DFT results

formula & space group & case & method & remark & result \\
\hline
Nb$_5$Al$_3$(101) slab & I4/mcm, tetragonal & 6.8 Å thick film & vdW-DF3-opt2 & doubtful: it includes the strain energy of another functional's geometry & γ$_{surf}$ 2.29 J m-2 \\
LaZrCu & Cmcm & (100) surface, 10.1 Å film & SOGGA & - & workfunction 3.27 eV \\